Calculated properties

1. Cs2SnICl3 (I4mm): r2SCAN+rVV10 mean Bader charge (Cs) 0.86 e, mean Bader charge (Sn) 1.28 e, mean Bader charge (I) -0.73 e, mean Bader charge (Cl) -0.76 e
2. Na4TlF5 (C2/m): r2SCAN mean Bader charge (Na) 0.89 e, mean Bader charge (Tl) 0.80 e, mean Bader charge (F) -0.88 e
3. Cu3Au-type VPt3: r2SCAN mean Bader charge (V) 1.40 e, mean Bader charge (Pt) -0.47 e
4. C9H11FN6O2 (P-1): r2SCAN+rVV10 mean Bader charge (C) 0.87 e, mean Bader charge (H) 0.31 e, mean Bader charge (O) -1.27 e, mean Bader charge (N) -1.34 e, mean Bader charge (F) -0.69 e